With r²SCAN+D3(BJ)+SOC, we obtain for the (110) surface of RhAuCuZn (F-43m) (4.3 Å film) a surface formation energy of 1.86 J/m^2.
Calculations on the (100) Ga5N2P2As surface (Imm2) (thickness t = 7.3 Å) with r²SCAN yield a surface formation energy of 0.85 J/m^2.
With HSE, we obtain for the (110) Pd3CuIn2 surface (P4/mmm) (thickness t = 6.9 Å) (remark: doubtful: it includes the strain energy of another functional's geometry) a surface formation energy of 0.92 J/m^2.
With r²SCAN+D3(BJ), we obtain for the (100) surface of IrGe (Pnma) (13.9 Å film) a surface formation energy of 2.62 J/m^2.
With MACE-MPA-0 (machine-learned potential), we obtain for the (110) CoCrP2 surface (Pmc21) (thickness t = 8.2 Å) a surface formation energy of 1.40 J/m^2.
With r²SCAN, we obtain for the (010) surface of Ca2ScBiO6 (P21/c) (8.6 Å film) a surface formation energy of 1.35 J/m^2.
With LDA+U, we obtain for the (010) PbCuF4 surface (C2/m) (thickness t = 8.6 Å) (remark: doubtful: it includes the strain energy of another functional's geometry) a surface formation energy of 0.66 J/m^2.
With SevenNet-0 (machine-learned potential), we obtain for the (10-10) surface of Sc3NiAu2 (P-3m1) (12.1 Å film) a surface formation energy of 0.92 J/m^2.
Calculations on the (010) Na4TlI5 surface (Immm) (thickness t = 13.2 Å) with PET-MAD-S 1.6+D3(BJ) (machine-learned potential) yield a surface formation energy of 0.17 J/m^2.
Calculations on the (010) surface of ZrTiN (Pmmn) (10.3 Å film) with HSE (remark: doubtful: it includes the strain energy of another functional's geometry) yield a surface formation energy of 1.83 J/m^2.
With GGA-PBEsol, we obtain for the (100) Ti2NbAl5 surface (I4/mmm) (thickness t = 5.9 Å) a surface formation energy of 1.89 J/m^2.
Calculations on the (001) Sc8Ta surface (I4/mmm) (thickness t = 9.0 Å) with GGA-PBEsol yield a surface formation energy of 1.27 J/m^2.
Calculations on the (110) surface of HgZnO2 (I-42d) (5.3 Å film) with vdW-DF3-opt1 (remark: doubtful: it includes the strain energy of another functional's geometry) yield a surface formation energy of 0.64 J/m^2.
Calculations on the (110) TiV5 surface (C2/m) (thickness t = 3.6 Å) with r²SCAN yield a surface formation energy of 2.70 J/m^2.
Calculations on the (100) surface of Ge9C (Imm2) (5.8 Å film) with PET-MAD-S 1.6 (machine-learned potential) yield a surface formation energy of 1.07 J/m^2.
With r²SCAN, we obtain for the (110) VPd2Au2 surface (I4/mmm) (thickness t = 7.8 Å) a surface formation energy of 1.52 J/m^2.